Calculations on Sr3Mg3In8 in No. 71 with r2SCAN (remark: metallic, and in good metals electrons carry most of the heat) yield a Wiedemann–Franz electronic thermal conductivity at 300 K of 22 W m⁻¹ K⁻¹, a Pugh's ductility index (B/G) of 1.62, a P-wave velocity VP of 3.72 km s⁻¹, a transverse sound velocity of 2.16 km s⁻¹, an average sound speed v_avg of 2.40 km s⁻¹, a Debye temp. of 237 K and a minimum lattice thermal conductivity of 0.49 W m⁻¹ K⁻¹.

With r2SCAN, we obtain for Y2PdCuGa4 in Amm2 (remark: metallic, and in good metals electrons carry most of the heat) a Wiedemann–Franz electronic thermal conductivity at 300 K of 25 W m⁻¹ K⁻¹, a Pugh's ductility index (B/G) of 1.66, a P-wave velocity VP of 5.01 km s⁻¹, a transverse sound velocity of 2.89 km s⁻¹, an average sound speed v_avg of 3.21 km s⁻¹, a Debye temp. of 365 K and a minimum lattice thermal conductivity of 0.88 W m⁻¹ K⁻¹.

Calculations on ZrTiCN in No. 160 with r2SCAN (remark: metallic, and in good metals electrons carry most of the heat) yield a Wiedemann–Franz electronic thermal conductivity at 300 K of 47 W m⁻¹ K⁻¹, a Pugh's ductility index (B/G) of 1.40, a P-wave velocity VP of 9.05 km s⁻¹, a transverse sound velocity of 5.47 km s⁻¹, an average sound speed v_avg of 6.05 km s⁻¹, a Debye temp. of 804 K and a minimum lattice thermal conductivity of 2.2 W m⁻¹ K⁻¹.

Calculations on Mg6Cu16Si7 in No. 225 with r2SCAN (remark: metallic, and in good metals electrons carry most of the heat) yield a Wiedemann–Franz electronic thermal conductivity at 300 K of 63 W m⁻¹ K⁻¹, a Pugh's ductility index (B/G) of 1.89, a P-wave velocity VP of 6.00 km s⁻¹, a transverse sound velocity of 3.34 km s⁻¹, an average sound speed v_avg of 3.72 km s⁻¹, a Debye temp. of 466 K and a minimum lattice thermal conductivity of 1.3 W m⁻¹ K⁻¹.

Calculations on MgSi2 in R-3m with r2SCAN (remark: metallic, and in good metals electrons carry most of the heat) yield a Wiedemann–Franz electronic thermal conductivity at 300 K of 23 W m⁻¹ K⁻¹, a Pugh's ductility index (B/G) of 1.71, a P-wave velocity VP of 7.34 km s⁻¹, a transverse sound velocity of 4.21 km s⁻¹, an average sound speed v_avg of 4.68 km s⁻¹, a Debye temp. of 520 K and a minimum lattice thermal conductivity of 1.2 W m⁻¹ K⁻¹.

With r2SCAN, we obtain for MgAg6Al in P4/mmm (remark: metallic, and in good metals electrons carry most of the heat) a Wiedemann–Franz electronic thermal conductivity at 300 K of 130 W m⁻¹ K⁻¹, a Pugh's ductility index (B/G) of 3.51, a P-wave velocity VP of 4.01 km s⁻¹, a transverse sound velocity of 1.82 km s⁻¹, an average sound speed v_avg of 2.05 km s⁻¹, a Debye temp. of 238 K and a minimum lattice thermal conductivity of 0.64 W m⁻¹ K⁻¹.

With r2SCAN, we obtain for Zr2CuP in No. 38 (remark: metallic, and in good metals electrons carry most of the heat) a Wiedemann–Franz electronic thermal conductivity at 300 K of 26 W m⁻¹ K⁻¹, a Pugh's ductility index (B/G) of 1.69, a P-wave velocity VP of 6.37 km s⁻¹, a transverse sound velocity of 3.66 km s⁻¹, an average sound speed v_avg of 4.07 km s⁻¹, a Debye temp. of 470 K and a minimum lattice thermal conductivity of 1.1 W m⁻¹ K⁻¹.

With r2SCAN, we obtain for MgZr2Cu in No. 99 (remark: metallic, and in good metals electrons carry most of the heat) a Wiedemann–Franz electronic thermal conductivity at 300 K of 29 W m⁻¹ K⁻¹, a Pugh's ductility index (B/G) of 1.78, a P-wave velocity VP of 4.89 km s⁻¹, a transverse sound velocity of 2.77 km s⁻¹, an average sound speed v_avg of 3.08 km s⁻¹, a Debye temp. of 338 K and a minimum lattice thermal conductivity of 0.79 W m⁻¹ K⁻¹.

Calculations on TiZn2Ga in No. 123 with r2SCAN (remark: metallic, and in good metals electrons carry most of the heat) yield a Wiedemann–Franz electronic thermal conductivity at 300 K of 69 W m⁻¹ K⁻¹, a Pugh's ductility index (B/G) of 1.51, a P-wave velocity VP of 5.61 km s⁻¹, a transverse sound velocity of 3.33 km s⁻¹, an average sound speed v_avg of 3.69 km s⁻¹, a Debye temp. of 449 K and a minimum lattice thermal conductivity of 1.1 W m⁻¹ K⁻¹.

Calculations on Sr2MgAl7 in No. 115 with r2SCAN (remark: metallic, and in good metals electrons carry most of the heat) yield a Wiedemann–Franz electronic thermal conductivity at 300 K of 43 W m⁻¹ K⁻¹, a Pugh's ductility index (B/G) of 1.42, a P-wave velocity VP of 6.12 km s⁻¹, a transverse sound velocity of 3.69 km s⁻¹, an average sound speed v_avg of 4.08 km s⁻¹, a Debye temp. of 428 K and a minimum lattice thermal conductivity of 0.93 W m⁻¹ K⁻¹.

Calculations on Co5Ni4 in No. 139 with r2SCAN (remark: metallic, and in good metals electrons carry most of the heat) yield a κe at 300 K (Wiedemann–Franz, PBEsol) of 350 W m⁻¹ K⁻¹, a Pugh's ductility index (B/G) of 2.23, a P-wave velocity VP of 6.22 km s⁻¹, a transverse sound velocity of 3.29 km s⁻¹, an average sound speed v_avg of 3.68 km s⁻¹, a Debye temp. of 499 K and a minimum lattice thermal conductivity of 1.5 W m⁻¹ K⁻¹.

Calculations on Sc2ZrPdCu2Al3 in No. 38 with r2SCAN (remark: metallic, and in good metals electrons carry most of the heat) yield a Wiedemann–Franz electronic thermal conductivity at 300 K of 13 W m⁻¹ K⁻¹, a Pugh's ductility index (B/G) of 2.21, a P-wave velocity VP of 5.90 km s⁻¹, a transverse sound velocity of 3.13 km s⁻¹, an average sound speed v_avg of 3.50 km s⁻¹, a Debye temp. of 406 K and a minimum lattice thermal conductivity of 1.0 W m⁻¹ K⁻¹.

With r2SCAN, we obtain for NbW2Ir3 in P4/mmm (remark: metallic, and in good metals electrons carry most of the heat) a Wiedemann–Franz electronic thermal conductivity at 300 K of 69 W m⁻¹ K⁻¹, a Pugh's ductility index (B/G) of 1.87, a P-wave velocity VP of 5.45 km s⁻¹, a transverse sound velocity of 3.04 km s⁻¹, an average sound speed v_avg of 3.39 km s⁻¹, a Debye temp. of 407 K and a minimum lattice thermal conductivity of 1.0 W m⁻¹ K⁻¹.

With r2SCAN, we obtain for HfZrN in No. 156 (remark: metallic, and in good metals electrons carry most of the heat) a Wiedemann–Franz electronic thermal conductivity at 300 K of 13 W m⁻¹ K⁻¹, a Pugh's ductility index (B/G) of 1.97, a P-wave velocity VP of 5.27 km s⁻¹, a transverse sound velocity of 2.90 km s⁻¹, an average sound speed v_avg of 3.23 km s⁻¹, a Debye temp. of 383 K and a minimum lattice thermal conductivity of 0.97 W m⁻¹ K⁻¹.

With r2SCAN, we obtain for Ca4Cu3Zn in No. 25 (remark: metallic, and in good metals electrons carry most of the heat) a Wiedemann–Franz electronic thermal conductivity at 300 K of 43 W m⁻¹ K⁻¹, a Pugh's ductility index (B/G) of 2.25, a P-wave velocity VP of 4.12 km s⁻¹, a transverse sound velocity of 2.18 km s⁻¹, an average sound speed v_avg of 2.43 km s⁻¹, a Debye temp. of 250 K and a minimum lattice thermal conductivity of 0.56 W m⁻¹ K⁻¹.

With r2SCAN, we obtain for Hf2CAs in No. 194 (remark: metallic, and in good metals electrons carry most of the heat) a Wiedemann–Franz electronic thermal conductivity at 300 K of 22 W m⁻¹ K⁻¹, a Pugh's ductility index (B/G) of 1.51, a P-wave velocity VP of 5.41 km s⁻¹, a transverse sound velocity of 3.21 km s⁻¹, an average sound speed v_avg of 3.56 km s⁻¹, a Debye temp. of 422 K and a minimum lattice thermal conductivity of 1.0 W m⁻¹ K⁻¹.